Crystal & Space group & Case & Theory & Remark & Surface energy γ [J/m2] \\
\hline
MnP$_{4}$ & Cc, monoclinic & (110) face, spin-unpolarized & r2SCAN & may be polar & 1.39 \\
Ba5Ga4Se10 & Cmme & (110) surface & r2SCAN & perhaps lowered by a distortion & 0.43 \\